Simulation summary

Crystal  Case  Method  Remark  Result
HCl adsorbed on Si(100)-(2×1), with one Br on each dimer atom  coverage 0.85 per nm², intact  CCSD(T)-corrected RPA+rSE//r2SCAN+rVV10  not checked against measurements  binding energy to the surface (negative if bound) -0.19 eV
AlMe2Cl adsorbed on a free monolayer of WS2  molecularly adsorbed at 0.72 per nm²  HSE06-D3//r2SCAN+rVV10  not checked against measurements; counts from the monomer, though the vapour can be largely dimers  binding energy to the surface (negative if bound) -0.86 eV
pyridine adsorbed on amorphous Si3N4 with 4.3 NH2 and 4.3 NH per nm²  coverage 0.86 per nm², intact  rev-vdW-DF2//r2SCAN+rVV10  not checked against measurements; one small patch, and a learned potential made the glass; the surface is metastable, as it has a lower form  binding energy to the surface (negative if bound) -0.65 eV
WF6 + bare rutile SnO2(110) system  molecularly adsorbed at 0.78 per nm²  ωB97M-V//r2SCAN+rVV10  not checked against measurements; partly dissociated, with a bond stretched by over 18%; depends on the slab's thickness  binding energy to the surface (negative if bound) -1.71 eV
SiCl2/Mo(110)  -  RPBE//rev-vdW-DF2  the same calculation in rev-vdW-DF2 missed its lab check  ΔE_ads (negative for stable adsorption) -2.12 eV; energy of formation from HCl(g), SiH4(g) and H2(g) -2.20 eV
atomic O adsorbed on bare Cu(100)  coverage 0.99 per nm²  vdW-DF2  the same calculation in r2SCAN+rVV10 missed its lab check  binding energy to the surface (negative if bound) -4.59 eV; ΔE_ads relative to ½ O2(g) -1.89 eV
AlH3/Ru(0001)  -  r2SCAN+rVV10//rev-vdW-DF2  the same calculation in rev-vdW-DF2 missed its lab check  ΔE_ads (negative for stable adsorption) -4.17 eV; E_form (ref. Al(s), H2(g)) -2.62 eV
HfBr4 adsorbed on α-cristobalite SiO2(101) with 4.9 single silanols per nm²  coverage 0.61 per nm², intact  RPBE-D3//r2SCAN+rVV10  the same calculation in r2SCAN+rVV10 missed its lab check  binding energy to the surface (negative if bound) -0.67 eV
trifluoroacetylacetone (enol) adsorbed on bare Ge(100), with buckled dimers (p(2×2))  coverage 0.78 per nm², intact  r2SCAN+rVV10  this method missed its lab check  binding energy to the surface (negative if bound) -1.67 eV
SiHMe(OEt)2 adsorbed on hydroxylated α-Al2O3(0001), with 15.3 bridging OH per nm²  molecularly adsorbed at 0.73 per nm²  r2SCAN+rVV10 in VASP  not checked against measurements  binding energy to the surface (negative if bound) -1.09 eV
SiH4 on the Si-terminated (110) surface of Mo5Si3  -  r2SCAN+rVV10//rev-vdW-DF2  the same calculation in rev-vdW-DF2 missed its lab check; some starts fell apart, so it may be short-lived  ΔE_ads (negative for stable adsorption) -1.26 eV
adsorbed CF2 on hydroxylated hexagonal-phase La2O3(0001) with a hydroxyl density of 10.0 OH nm⁻²  molecularly adsorbed at 0.83 per nm²  HSE06-D3//r2SCAN+rVV10  not checked against measurements; one of several forms of this termination; the surface is metastable, as it has a lower form; at best metastable, as a reacted form is lower in r2SCAN+rVV10; a bond of the surface opens  binding energy to the surface (negative if bound) -1.78 eV
H2 adsorbed on bare anatase TiO2(101)  coverage 0.86 per nm², intact  rev-vdW-DF2//r2SCAN+rVV10  -  binding energy to the surface (negative if bound) -0.12 eV
atomic Cl adsorbed on chlorinated monoclinic HfO2(-111), with 2.3 terminal Cl and 6.9 bridging Cl per nm²  coverage 0.76 per nm²  rev-vdW-DF2//r2SCAN+rVV10  not checked against measurements  binding energy to the surface (negative if bound) -0.66 eV; ΔE_ads relative to ½ Cl2(g) 0.75 eV
InMe3 adsorbed on bare bixbyite Y2O3(111)  molecularly adsorbed at 0.52 per nm²  RPBE-D3//r2SCAN+rVV10  not checked against measurements  binding energy to the surface (negative if bound) -1.64 eV
SiH3(NMe2) adsorbed on fluorinated β-Ga2O3(010), with 2.9 terminal F and 8.7 bridging F per nm²  molecularly adsorbed at 0.73 per nm²  rev-vdW-DF2//r2SCAN+rVV10  not checked against measurements; the surface is metastable, as it has a lower form  binding energy to the surface (negative if bound) -1.49 eV
cyclic CH2CH2CH2CHCH adsorbed on the Rh(111) surface  -  rev-vdW-DF2  this method missed its lab check  ΔE_ads (negative for stable adsorption) -1.46 eV; formation energy relative to CH4(g) and H2(g) 3.35 eV
TiCl3 adsorbed at the Al-terminated γ-TiAl(110) surface  -  RPBE//rev-vdW-DF2  the same calculation in rev-vdW-DF2 missed its lab check; may include the slab's own magnetism  ΔE_ads (negative for stable adsorption) -1.76 eV; formation energy E_f with respect to solid titanium and gaseous HCl and H2 -4.59 eV
SiF4/RuSi(110) (CsCl-type, Ru/Si-terminated)  -  optB88-vdW//rev-vdW-DF2  the same calculation in rev-vdW-DF2 missed its lab check  ΔE_ads (negative for stable adsorption) -0.28 eV; energy of formation from HF(g), SiH4(g) and H2(g) -5.64 eV
CH2CHCCH/Ir(211)  -  optB88-vdW//rev-vdW-DF2  the same calculation in rev-vdW-DF2 missed its lab check  ΔE_ads (negative for stable adsorption) -3.96 eV; formation energy relative to CH4(g) and H2(g) 2.83 eV
H2S/H:4H-SiC(0001), with each top-layer Si bonded to a single H  molecularly adsorbed at 1.02 per nm²  HSE06-D3//r2SCAN+rVV10  not checked against measurements  binding energy to the surface (negative if bound) -0.18 eV
SiF3CH3 adsorbed on Si-terminated tetragonal MoSi2(112)  -  optB88-vdW//rev-vdW-DF2  the same calculation in rev-vdW-DF2 missed its lab check  ΔE_ads (negative for stable adsorption) -0.38 eV; formation energy ΔE_f with respect to gaseous CH4, SiH4, HF and H2 -4.41 eV
CH3 adsorbate on the Al/Co-terminated CoAl(110) facet  -  rev-vdW-DF2  this method missed its lab check  ΔE_ads (negative for stable adsorption) -2.30 eV; formation energy relative to CH4(g) and H2(g) 0.16 eV
N2 adsorbed on Si-terminated ZrSi2(021) (axes c < a < b)  -  r2SCAN+rVV10//rev-vdW-DF2  the same calculation in rev-vdW-DF2 missed its lab check  ΔE_ads (negative for stable adsorption) -0.35 eV; formation energy relative to NH3(g) and H2(g) 1.64 eV